First-principles data

| crystal | symmetry | theory | C_abs/V of a small sphere in water (400–700 nm) [μm²/μm³] | C_abs/V of a small sphere in water (700–1350 nm) [μm²/μm³] |
|---|---|---|---|---|
| Ba2In2As2P | C2/m | r²SCAN+rVV10 | 8.6 | 5.7 |
| K3MnRe2O9 | P-3m1 | r²SCAN+U | 2.3 | 8.0 |